Computed values

At the r²SCAN+rVV10 level, TaMoN (001) (P4/nmm) deposited on zirconia (100) (P42/nmc), lattice match 2 shows a d_min (film–substrate) of 2.11 angstrom and an interface dipole (ID) of 0.284 eV.

At the r²SCAN+rVV10 with HSE06 band edges level, the ScPdSb (110) (F-43m)/cadmium telluride (110) (F-43m) heterointerface shows a valence band offset (ScPdSb relative to CdTe) of 1.44 eV and a conduction band offset (ScPdSb relative to CdTe) of 0.545 eV.

According to r²SCAN with HSE06 band edges, AgCa/a-ZrO2 (remark: a learned potential made the glass; doubtful) has a hole barrier height of 4.34 eV.

At the r²SCAN+rVV10 level, indium phosphide (110) (F-43m) deposited on copper gallium sulfide (110) (I-42d) shows an ideal work of separation (W_sep) of 0.620 J/m2, a d_min (film–substrate) of 2.19 angstrom and an interface dipole (ID) of -0.189 eV.

At the r²SCAN+rVV10 level, gold (111) on a zinc gallate (001) substrate shows an equilibrium interfacial distance d_0 of 1.98 angstrom.

According to r²SCAN+rVV10, Al5C3N (0001) (P63/mmc) deposited on tantalum(V) nitride (110) (Cmcm) has an ideal work of separation (W_sep) of 1.81 J/m2, a d_min (film–substrate) of 1.88 angstrom and an interface dipole (ID) of -0.986 eV.

At the r²SCAN+rVV10 with HSE06 band edges level, P63/mmc Sr(10-11) on Fm-3m CaO(100) (remark: this method failed a lab check: a barrier's change between two metals on one substrate) shows an electron barrier height of 0.905 eV and a hole barrier height of 4.41 eV.

According to r²SCAN+rVV10, zirconium (0001) (P63/mmc) deposited on carbon (110) (Fd-3m), lattice match 4 (remark: this method failed a lab check: work of separation) has an ideal work of separation (W_sep) of 5.64 J/m2.

According to r²SCAN+rVV10, a cadmium bromide/Mo0.75W0.25Te2 van der Waals heterostructure has an E_bind of 12.5 meV/Å^2, an interlayer distance d of 3.72 angstrom and an interfacial dipole shift of -0.0417 eV.

According to r²SCAN+rVV10, Pd3Te2 in Cmcm, orthorhombic has a calculated bandgap of 0.0 eV.

At the r²SCAN+rVV10 with HSE06 band edges level, the silica (10-10) (P3221)/copper indium diselenide (101) (I-42d) heterointerface shows a valence band offset (SiO2 relative to CuInSe2) of -3.50 eV and a conduction band offset (SiO2 relative to CuInSe2) of 3.63 eV.

According to r²SCAN+rVV10, La2SnSe in I41/amd has an incompressibility of 59 GPa.